First-principles data

crystal, space group, functional, remark, highest optical phonon frequency at Γ [1/cm]
intermetallic AgCu₁₁Al₄, "P-4m2, tetragonal", PET-OMAD-S (machine-learned potential), without LO-TO splitting, 281